Simulation summary

Li2ZrGeN2O2 in Pmm2 / r²SCAN+D3(BJ) (remark: doubtful: the cell and its end members may not have kept one structure) / mixing energy relative to LiGeNO and LiZrNO in the Pmmn structure 123.8 meV/atom